Simulation summary

tetragonal Sr₂Pd₄P₃ (space group I4̄m2), (100)-oriented surface, 6.3 Å film; HISS; work function 4.01 eV
orthorhombic Pd₅Au₂Cu (space group Pbam), neutral antisite palladium on the copper sublattice (PdCu), 32-atom cell, from the pure elements; PET-OMAD-S (machine-learned potential); defect formation energy 0.19 eV
cubic Cu₆InO₈Cl (space group Fm3̄m); PBEsol+DMFT; largest lasting moment of a d shell in the paramagnet 0.429 μB; largest instantaneous moment of a d shell 0.895 μB
monoclinic MgLaCu₂Si₂ (space group C2/m), neutral antisite magnesium on the silicon sublattice (MgSi), 24-atom cell, from the pure elements; HSE06 (remark: doubtful: it includes the strain energy of another functional's geometry); defect formation energy 1.29 eV
monoclinic Hf₂ZrSnS₈ (space group C2/m), two-dimensional (2D) nanosheet, 3 layers; LDA; mean electron mass 0.34 m_e
tetragonal ScPd₄As₂ (space group P4₂/mnm), lead-on-arsenic substitution (PbAs), 1 in 8; PBEsol; density of states within about 0.4 eV of the Fermi level 0.576 states/eV per atom
orthorhombic MnFe₂Co₈Ni (space group Cmm2), neutral cobalt vacancy (VCo) (next to 8 Co, 2 Fe and 2 Mn), 36-atom cell; r2SCAN; density of states within about 0.4 eV of the Fermi level 0.809 states/eV per atom; spin polarisation near the Fermi level -64.95 %; net spin moment of the cell 71.98 μB; largest spin moment on one atom 3.613 μB
trigonal GaBNP (space group P3m1), neutral antisite boron on the gallium sublattice (BGa), 36-atom cell, from the pure elements; SCAN+rVV10; defect formation energy 0.90 eV
tetragonal Cd₄HgO₅ (space group I4/m); PBEsol; density of states within about 0.2 eV of the Fermi level 0.172 states/eV per atom
monoclinic MgZn₄Se₄Te (space group Cm); HSE06; calculated widest gap near the Fermi level 2.227 eV; calculated gap between filled and empty levels 2.227 eV
tetragonal copper(II) oxide (space group P4₂/mmc); LDA; density of states within about 0.4 eV of the Fermi level 0.575 states/eV per atom
V2GaC (space group P63/mmc), Ir substituting for Ga, 12.5% Ir; r2SCAN; lattice constant a 2.912 Å; lattice constant c 12.82 Å; mean distance from the doped site to its 12 nearest neighbours 2.804 Å; change in volume per atom -0.129 %